TiZr₃Si₄ (space group Cm, #8) by r2SCAN -> average volume per atom 17.0 Å³ per atom